{"compound": "layer of adsorbed N atoms on Si/Ti-terminated C54 TiSi2(131) (lattice parameters a < b < c)", "system": "in-plane cell area 1.11 nm²", "method": "r2SCAN+rVV10//rev-vdW-DF2", "remark": "not checked against measurements; the surface itself rearranges; lies above a mixture of thinner and denser layers in rev-vdW-DF2", "mean formation energy per adsorbate at 7.2 per nm², against N2(g) [eV]": -1.33, "mean formation energy per adsorbate at 9.0 per nm², against N2(g) [eV]": -1.27, "mean formation energy per adsorbate at 10.9 per nm², against N2(g) [eV]": -1.34, "mean formation energy per adsorbate at 12.7 per nm², against N2(g) [eV]": -1.32, "mean formation energy per adsorbate at 14.5 per nm², against N2(g) [eV]": -1.29}
{"compound": "C2H5 adlayer on Al-terminated Al3Ta(110)", "system": "in-plane cell area 1.4 nm²", "method": "rev-vdW-DF2", "remark": "not checked against measurements; the surface itself rearranges; at best metastable in rev-vdW-DF2; may be far too high, as forms that rebuild the surface were set aside", "mean energy of formation per adsorbate from CH4(g) and H2(g) at 9.3 per nm² [eV]": 1.86}
{"compound": "an adlayer of atomic I on Co(0001)", "system": "0.85 nm² cell", "method": "r2SCAN+rVV10//rev-vdW-DF2", "remark": "not checked against measurements", "mean formation energy per adsorbate at 1.2 per nm², against I2(g) [eV]": -2.38, "mean formation energy per adsorbate at 2.4 per nm², against I2(g) [eV]": -2.32, "mean formation energy per adsorbate at 3.5 per nm², against I2(g) [eV]": -2.32, "mean formation energy per adsorbate at 4.7 per nm², against I2(g) [eV]": -2.33, "mean formation energy per adsorbate at 5.9 per nm², against I2(g) [eV]": -2.13, "mean formation energy per adsorbate at 7.1 per nm², against I2(g) [eV]": -1.93}
{"compound": "adlayer of dmap on Ni-terminated δ-Ni2Si(100) (axes b < a < c)", "system": "1.05 nm² cell, dmap: 1-dimethylamino-2-propoxide", "method": "RPBE//rev-vdW-DF2", "remark": "not checked against measurements; a forced packing, past saturation", "mean formation energy per adsorbate at 4.8 per nm², referenced to CH4(g), H2O(g), NH3(g) and H2(g) [eV]": 7.03}
{"compound": "acac adlayer/RhAl(110) (Al/Rh termination)", "system": "1.77 nm² cell, acac: acetylacetonate", "method": "r2SCAN+rVV10//rev-vdW-DF2", "remark": "not checked against measurements", "adlayer formation energy per adsorbate at 4.0 nm⁻², from CH4(g), H2O(g) and H2(g) [eV]": 5.05, "adlayer formation energy per adsorbate at 4.5 nm⁻², from CH4(g), H2O(g) and H2(g) [eV]": 5.18}
{"compound": "an adlayer of CH3O on Ni/Si-terminated NiSi(010) (axes b < a < c)", "system": "1.16 nm² cell", "method": "optB88-vdW//rev-vdW-DF2", "remark": "not checked against measurements; the surface itself rearranges; may be far too high, as forms that rebuild the surface were set aside", "adlayer formation energy per adsorbate at 10.4 nm⁻², from CH4(g), H2O(g) and H2(g) [eV]": 0.28}
{"compound": "(CH3)3CN adsorbed on Mo(111)", "system": "in-plane cell area 1.2 nm²", "method": "optB88-vdW//rev-vdW-DF2", "remark": "not checked against measurements; the surface itself rearranges; a forced packing, past saturation", "adlayer formation energy per adsorbate at 5.8 nm⁻², from CH4(g), NH3(g) and H2(g) [eV]": 3.37}
{"compound": "SiF adsorbed on Rh(111)", "system": "in-plane cell area 1.01 nm²", "method": "RPBE//rev-vdW-DF2", "remark": "at best metastable in rev-vdW-DF2; lies above a mixture of thinner and denser layers in rev-vdW-DF2", "adlayer formation energy per adsorbate at 13.9 nm⁻², from HF(g), SiH4(g) and H2(g) [eV]": -1.42}
{"compound": "C-adsorbed γ-TiAl(110), Al-terminated", "system": "in-plane cell area 1.37 nm²", "method": "optB88-vdW//rev-vdW-DF2", "remark": "not checked against measurements; the surface itself rearranges; lies above a mixture of thinner and denser layers in rev-vdW-DF2", "mean energy of formation per adsorbate from CH4(g) and H2(g) at 4.4 per nm² [eV]": 1.32, "mean energy of formation per adsorbate from CH4(g) and H2(g) at 6.6 per nm² [eV]": 1.29}
{"compound": "adlayer of atomic N on N-terminated ε-TaN(10-11)", "system": "in-plane cell area 1.12 nm²", "method": "r2SCAN+rVV10//rev-vdW-DF2", "remark": "not checked against measurements; the surface itself rearranges; at best metastable in rev-vdW-DF2; a forced packing, past saturation; may be far too high, as forms that rebuild the surface were set aside", "mean formation energy per adsorbate at 12.5 per nm², against N2(g) [eV]": 0.95}
{"compound": "NH* on Co/Si-terminated CoSi(100)", "system": "in-plane cell area 1.17 nm²", "method": "rev-vdW-DF2", "remark": "not checked against measurements", "mean energy of formation per adsorbate from NH3(g) and H2(g) at 0.9 per nm² [eV]": -0.11, "mean energy of formation per adsorbate from NH3(g) and H2(g) at 3.4 per nm² [eV]": -0.02, "mean energy of formation per adsorbate from NH3(g) and H2(g) at 5.1 per nm² [eV]": 0.02, "mean energy of formation per adsorbate from NH3(g) and H2(g) at 6.8 per nm² [eV]": 0.06, "mean energy of formation per adsorbate from NH3(g) and H2(g) at 10.2 per nm² [eV]": 0.18}
{"compound": "RuAl(100)-Al surface carrying an atomic Cl adlayer", "system": "in-plane cell area 1.07 nm²", "method": "r2SCAN+rVV10//rev-vdW-DF2", "remark": "not checked against measurements", "mean formation energy per adsorbate at 11.2 per nm², against Cl2(g) [eV]": -2.07}